Calculations on Mo2Ru2CN (Imm2, No. 44) with r2SCAN yield an E_f of 0.10 eV/atom. Calculations on RhAl2In (I-4m2, No. 119) with SCAN yield an E_f of -0.34 eV/atom. With PBEsol, we obtain for Sc2MoSi5 (I4mm) an E_f of -0.36 eV/atom. With SCAN+rVV10, we obtain for FrAu3S2 (P-3m1, No. 164) an E_f of -0.59 eV/atom.